Calculated properties

La2Cu4GaSi3 [P-4m2] by r²SCAN => N(EF) 0.35 per eV per atom
MgRuSn [Imma] by r²SCAN => N(EF) 0.41 per eV per atom
MgPtIn2 [Cmcm] by r²SCAN => N(EF) 0.35 per eV per atom
Y6AgZn3 [P21/m] by r²SCAN => N(EF) 0.78 per eV per atom